- tetragonal Ba4NiFeMo2O12 (P4/mmm, no. 123): r2SCAN shear modulus G 70 GPa, Young's modulus E 182 GPa
- Mg2GeO4 (P4122): HSE06 calculated bandgap energy 5.66 eV; vs measured: Mg2GeO4 (spinel, Fd-3m): optical gap = 5.1 eV (film, spectroscopic ellipsometry)
- hexagonal TiTaN2 (P6_3/mmc, no. 194): r2SCAN (remark: the magnetic order is undecided) maximum local magnetic moment 0.28 μ_B, saturation magnetisation μ_0M_s 0.13 T, magnitude of the spin polarisation P at the Fermi energy 5 %, magnetic energy difference ΔE = E_other − E_FM (lowest-energy other order) 2.5 meV per magnetic atom
- tetragonal V2W3Sn (I4/mmm, no. 139): r2SCAN maximum local magnetic moment 0.53 μ_B, saturation magnetisation μ_0M_s 0.00 T, magnitude of the spin polarisation P at the Fermi energy 0.00 %, magnetic energy difference ΔE = E_other − E_FM (lowest-energy other order) -4 meV per magnetic atom
- orthorhombic K2PtTe2 (Immm, no. 71): DD-RSH-CAM with spin-orbit coupling calculated DD-RSH-CAM minimum direct gap minus fundamental gap 0.81 eV
- orthorhombic CuOsO4 (Cmmm, no. 65): r2SCAN shear modulus G 64 GPa, Young's modulus E 173 GPa
- hexagonal Sc5Ru3 (P6_3/mcm, no. 193): r2SCAN total magnetic moment per atom 0.00 μ_B/atom
- hexagonal BaTe (P6_3/mmc, no. 194): HSE06 calculated bandgap energy 2.39 eV
- (401) monoclinic SbAs3 surface (Cm, no. 8): r2SCAN+rVV10 (remark: may be polar) specific surface energy 0.51 J/m^2
- orthorhombic Hg3ZnS4 (Cmcm, no. 63): r2SCAN volume 25.4 Å³/atom
- tetragonal MgZnO2 (I4_1/amd, no. 141): the study of doping limits (r2SCAN, against HSE06's band edges) VBM-referenced Fermi energy at the hole-doping limit 0.02 eV, n-type doping limit below the CBM 0.48 eV
- monoclinic Ca6As2Se3 (C2/m, no. 12): r2SCAN formation energy -1.81 eV atom⁻¹